First-principles data

PBEsol ΔSCF on HSE06 geometries predicts that an added O atom (bonded to 2 Ga at 1.91 to 1.92 Å, 1 In at 2.10 Å and 1 Zn at 2.11 Å; 4.4 Å into the amorphous InGaZnO4 from the interface) at interstitial O (charge -2; 4.4 Å into the amorphous InGaZnO4 from the interface) in a stack of amorphous SiO2 on amorphous InGaZnO4 (remark: atoms' shifts narrowly missed their lab check; one small model of the interface; atoms move off their sites) has a final-state (screening) part of the O 1s shift (relative to the mean line inside the amorphous InGaZnO4 without the defect) of 0.21 eV.